Relaxed structures from a DFT study of Cl at the Σ11 (113)[1-10] symmetric tilt grain boundary in bcc W

They can include metastable forms and reference structures, such as a clean host or a free molecule. Learned potentials proposed many of the starting structures, and made any amorphous part.

A bicrystal and its third vector (ClW168), relaxed in r2SCAN:
169
Lattice="6.7224 7.4319 0.0057 -6.7224 7.4319 -0.0008 0.0132 0.009 27.4798" pbc="T T T"
W -1.125 1.736 0.18
W -3.362 9.168 0.19
W 1.121 9.171 0.178
W -3.361 6.444 1.218
W 1.12 6.443 1.225
W 5.602 6.443 1.226
W -3.362 3.723 1.43
W 1.12 3.723 1.435
W -1.12 11.154 1.436
W -5.603 8.537 2.071
W -1.121 8.537 2.072
W 3.361 8.538 2.07
W -1.121 5.738 2.524
W 3.361 5.737 2.524
W 1.12 13.17 2.523
W -1.121 3.067 2.864
W -3.362 10.498 2.87
W 1.12 10.498 2.873
W -3.362 7.819 3.455
W 1.12 7.819 3.456
W 5.601 7.82 3.455
W -3.363 5.063 3.923
W 1.119 5.063 3.929
W -1.121 12.495 3.927
W 1.119 2.406 4.374
W -1.121 9.836 4.377
W 3.36 9.837 4.375
W -5.603 7.118 4.875
W -1.121 7.118 4.881
W 3.361 7.118 4.881
W -1.121 4.412 5.342
W 3.361 4.411 5.338
W 1.12 11.842 5.339
W -1.123 1.735 5.806
W -3.363 9.165 5.812
W 1.119 9.165 5.815
W -3.362 6.45 6.283
W 1.12 6.451 6.289
W 5.601 6.451 6.288
W -3.362 3.748 6.775
W 1.119 3.748 6.779
W -1.121 11.18 6.779
W -5.602 8.483 7.252
W -1.121 8.48 7.261
W 3.359 8.482 7.257
W -1.123 5.767 7.739
W 3.361 5.762 7.735
W 1.121 13.195 7.735
W -1.122 3.088 8.216
W -3.357 10.517 8.213
W 1.117 10.516 8.216
W -3.358 7.816 8.662
W 1.116 7.813 8.666
W 5.606 7.816 8.661
W -3.37 5.091 9.166
W 1.125 5.089 9.165
W -1.117 12.529 9.176
W 1.126 2.427 9.633
W -1.115 9.869 9.637
W 3.353 9.855 9.633
W -5.597 7.115 10.069
W -1.121 7.104 10.098
W 3.358 7.109 10.078
W -1.128 4.411 10.681
W 3.383 4.425 10.712
W 1.107 11.867 10.715
W -1.118 1.744 11.042
W -3.349 9.196 11.034
W 1.124 9.198 11.039
W 1.169 6.416 11.422
W -3.4 6.407 11.453
W 5.599 6.382 11.456
W 1.177 3.714 12.117
W -3.38 3.752 12.123
W -1.104 11.215 12.192
W -5.595 8.437 12.326
W 3.381 8.436 12.337
W -1.112 8.487 12.337
W 5.638 7.675 13.645
W -1.132 2.879 13.666
W -1.981 5.55 13.666
Cl 0.356 5.491 13.662
W -3.354 7.799 13.655
W 1.189 7.782 13.658
W -3.301 10.506 13.698
W 1.131 10.47 13.695
W 3.546 5.727 14.019
W 1.197 13.137 13.984
W -5.585 8.454 14.978
W -1.095 8.457 14.995
W 3.395 8.457 14.98
W -3.348 3.725 15.228
W 1.189 3.717 15.225
W -1.082 11.157 15.207
W 5.635 6.358 15.844
W -3.367 6.394 15.86
W 1.184 6.4 15.889
W -1.092 1.717 16.279
W -3.336 9.164 16.298
W 1.148 9.163 16.3
W -1.101 4.394 16.668
W 3.401 4.391 16.658
W 1.142 11.829 16.651
W -5.573 7.088 17.23
W -1.1 7.076 17.236
W 3.39 7.078 17.232
W 1.148 2.396 17.704
W -1.09 9.826 17.71
W 3.382 9.819 17.709
W -3.343 5.055 18.156
W 1.15 5.057 18.161
W -1.089 12.494 18.152
W -3.337 7.783 18.671
W 1.149 7.776 18.665
W 5.635 7.779 18.665
W -1.094 3.055 19.106
W -3.333 10.485 19.12
W 1.144 10.483 19.121
W -1.096 5.735 19.6
W 3.39 5.73 19.595
W 1.147 13.162 19.596
W -5.579 8.447 20.071
W -1.095 8.446 20.07
W 3.39 8.445 20.068
W -3.335 3.716 20.552
W 1.146 3.716 20.557
W -1.095 11.149 20.558
W -3.336 6.414 21.034
W 1.147 6.415 21.038
W 5.629 6.414 21.038
W -1.096 1.704 21.514
W -3.336 9.135 21.52
W 1.147 9.133 21.518
W -1.094 4.377 21.995
W 3.387 4.379 21.998
W 1.146 11.809 21.998
W -5.577 7.08 22.439
W -1.094 7.08 22.448
W 3.388 7.081 22.446
W 1.147 2.373 22.951
W -1.094 9.804 22.951
W 3.387 9.804 22.951
W -3.336 5.022 23.412
W 1.146 5.023 23.416
W -1.095 12.455 23.417
W -3.334 7.79 23.854
W 1.147 7.789 23.856
W 5.628 7.79 23.856
W -1.093 3.035 24.499
W -3.335 10.465 24.503
W 1.147 10.467 24.504
W -1.094 5.708 24.813
W 3.388 5.706 24.815
W 1.147 13.14 24.815
W -5.576 8.521 25.224
W -1.094 8.522 25.226
W 3.388 8.522 25.229
W 1.146 3.695 25.943
W -1.094 11.126 25.943
W 3.389 11.128 25.943
W -3.334 6.449 26.086
W 1.148 6.447 26.09
W 5.629 6.447 26.09
W -1.093 4.434 27.433
W 3.388 4.434 27.435
W -5.576 7.21 27.383
W -1.092 7.211 27.389
W 3.388 7.204 27.39
W 1.147 11.867 27.434
